Simulation summary

Compound & System & Theory & Remark & E$_{B}$(C 1s) (adsorbate-free surface E$_{vac}$ = 0, calibrated to one experimental line) [eV] \\
\hline
hydroxylated α-Al$_{2}$O$_{3}$(0001) (15.3 bridging OH/nm²) & C atom (bonded to 3 H and Al) of intact adsorbed AlMeCl2, coverage 0.73 per nm² & PBEsol ΔSCF on r2SCAN+rVV10 geometries & its lab check passed, but had no case like this & 287.88 \\